Calculated properties

HSEsol predicts that an Au1 P4 Sn5(100) slab (I4/mmm, no. 139) (7.8 Å thick layer) (remark: doubtful) has a DOS within ~0.2 eV of EF of 0.309 states/eV per atom.